Calculated properties

Crystal, Symmetry, System, Functional, Remark, Highest zone-center phonon [cm-1]
W2Mo2GeSi7, "P4mm, No. 99", -, PET-MAD-S 1.6 (machine-learned potential), without LO-TO splitting, 449
TiCuAl4, "I4/mmm, No. 139", -, EAM (force field), without LO-TO splitting, 331
W2ZnO4, Fd-3m, -1.5% biaxial strain in the (111) plane, r2SCAN meta-GGA, without LO-TO splitting, 758
RuAl7, "P4/mmm, No. 123", -, DFT (PBEsol), without LO-TO splitting, 357